DFT results

* GeBi2Te4, sheet: revPBE (remark: doubtful) VBM depth below vacuum 4.60 eV
* ZrSnS4, sheet: HSE06@PBE VBM depth below vacuum 7.20 eV
* InTe, sheet: DFT-r2SCAN VBM depth below vacuum 5.65 eV
* Ga₂SeS, 2D form, +3% biaxial strain in its plane: MS2 (remark: doubtful) VBM depth below vacuum 6.02 eV